With PBE, we obtain for Si₂GeO₆ [C222, no. 21] (under biaxial strain of +1% in the (001) plane) a calculated band gap of 4.43 eV.

With HSE06@PBE, we obtain for ZrLi₂SeO₆ [R3, no. 146] a calculated band gap of 4.07 eV.